Computed values

formula	symmetry	functional	remark	a-axis lattice thermal conductivity at room temperature (BTE, HSE06) [W/(m·K)]	phononic thermal conductivity κ$_{ph}$ parallel to the crystallographic b axis at room temperature from the BTE at the HSE06 level [W/(m·K)]	κ$_{L}$ along c at room temperature (HSE06, phonon BTE) [W/(m·K)]	direction-averaged LTC in the isotopically pure limit at room temperature (phonon BTE at the HSE06 level) [W/(m·K)]	lattice contribution to the thermal conductivity at room temperature, maximum over all directions (Boltzmann transport, HSE06) [W/(m·K)]
InCrTeO6	P-31c	HSE06	without scattering by spins	18.26	18.26	13.70	16.91	18.26